Calculated properties

Calculations on thermal ALD of platinum on the (111) surface of Pt from trimethyl(methylcyclopentadienyl)platinum(IV) and then N₂O (doses: 10 Pa for 2 s then 100 Pa for 10 s, with 5 s purges) with a mean-field microkinetic model on optB88-vdW//rev-vdW-DF2 (worse than guessing on published processes) (remark: this model missed its lab check; the model has no sink for the precursor's carbon, so any that stays limits growth; self-limited growth) yield a net Pt growth per cycle (400 °C) of 3.4 atoms/nm².